* a-In-Ga-O (cation ratio In:Ga = 1:1), Ga atom (bonded to 4 O at 1.82 to 1.88 Å), melt-quench model no. 1, without defects: HSE06 on r2SCAN geometries (remark: such values missed their lab check; a learned potential made the glass) quadrupole coupling C_Q of ⁷¹Ga 11.7 MHz
* V_O defect in the interface region of a-HfO₂ on a-InGaZn₄O₇, at a depth of 1.8 Å in amorphous InGaZn₄O₇ from interface 1, with 1 Ga, 1 In and 2 Zn nearest neighbors, E_F = E_VBM of a-InGaZn₄O₇, relative to molecular O₂: HISS (remark: one site in one model; not converged with the cell's size; not checked against measurements) formation energy (charge 0) 3.80 eV
* Si_ad on Si/Ti-terminated TiSi(001) (FeB type), bulk-truncated surface, most stable termination: r²SCAN (remark: this method missed its lab check on pure metals' adatoms; this ideal face wouldn't be stable in equilibrium) migration barrier (along [010]) 1.12 eV, migration barrier (across [010]) 1.71 eV
* heavily Ga-doped Si₃Ge (P-4m2) with 2.08% substitution on the Si sublattice (7.5×10²⁰ cm⁻³), ordered alloy, periodic array of neutral dopants, site beside 2 Si and 2 Ge, at the undoped r2SCAN lattice, site symmetry mm2, no spin-orbit coupling: r²SCAN (remark: the same calculation in HSE06 missed its lab check; another form is close in energy, and other methods may prefer it) calculated change in the band gap on doping (between the host-like band edges) -0.051 eV
* ferroelectric orthorhombic (Pca2_1) Hf₀.₅Zr₀.₅O₂ with 1.56% uncompensated oxygen vacancies (per O site), (001) thin film, in-plane biaxial strain -2%, one Hf₁₆Zr₁₆O₆₃ quasirandom supercell, homogeneous ferroelectric switching along the Pbcm path in which O²⁻ penetrates the cation planes: HSE06 on r2SCAN+rVV10 geometries calculated band gap (at the transition state) 2.81 eV
* a shorted capacitor of tetragonal (P4mm) PbTiO3 (001) between RuO2-ended SrRuO3(001) electrodes, 13 cation planes thick, ending in PbO, cubic perovskite SrRuO3 strained to fit the film, abrupt single-domain model: LDA on r2SCAN+rVV10 geometries (remark: the same calculation in r2SCAN+rVV10 missed its lab check; a band edge is near the Fermi level in r2SCAN+rVV10, so carriers may spill into the film; includes any change in the interface's bonding) change in the electron barrier on polarization switching (pointing away from the electrode minus toward it) 0.95 eV
* the first intermediate in the aqueous cleavage of the Si-O bond of Si(OSiH3)F2-OSiH3 (a cluster model of SiO2) by water (helped by H3PO4), 3 further explicit waters, etchant at 1 mol/L, associative path; at this point: adduct: B3LYP-D4/C-PCM Si-O distance (bond to the leaving group) 1.658 Å
* the gas-phase reaction SiF(OH)3 → Si(OH)3 + F: ωB97M(2)//PBE0-D3(BJ) bond dissociation enthalpy at 298 K 680.6 kJ/mol
* F on S's site beside a vacancy of S across the layer in free-standing monolayer 2H-MoS2: HSE (remark: such values missed their lab check) transition level above valence band (+1/0) 0.78 eV, transition level below conduction band (+1/0) 1.44 eV, transition level relative to the vacuum level (+1/0) -5.60 eV, transition level above valence band (0/-1) 1.85 eV, transition level below conduction band (0/-1) 0.37 eV, transition level relative to the vacuum level (0/-1) -4.53 eV
* isolated neutral Rb–I diatomic system, state: lowest found, energy reference: free atoms: scalar-relativistic r2SCAN (remark: not checked against measurements) interaction energy (1.3 Å apart) 86.59 eV, interaction energy (1.4 Å apart) 61.46 eV, interaction energy (1.5 Å apart) 43.85 eV, interaction energy (1.6 Å apart) 31.56 eV, interaction energy (1.8 Å apart) 16.11 eV, interaction energy (2 Å apart) 7.200 eV
* the gas-phase dissociative ionization e⁻ + GaMe2(OEt) → GaMe(OEt) + CH3⁺ + 2 e⁻: B2GP-PLYP-D3(BJ)//ωB97X-D3(BJ) (remark: not checked against measurements) thermochemical threshold energy at 0 K 12.91 eV
* In-Ga-Zn oxide (amorphous, 5:1:6 metal atomic ratio), Zn atom (bonded to 4 O; 3.22 Å from the defect) at interstitial H (charge -1; as a hydroxyl; nearest metals Zn at 2.4 Å, Ga at 2.5 Å, Zn at 2.6 Å, In at 2.8 Å and In at 3.0 Å): HSE06 on r2SCAN geometries (remark: such values missed their lab check; a learned potential made the glass; it may ionize in a larger cell; metals trap two of the electrons, and in HSE06 such forms are almost never as stable as charge +1) quadrupole coupling C_Q of ⁶⁷Zn 29.2 MHz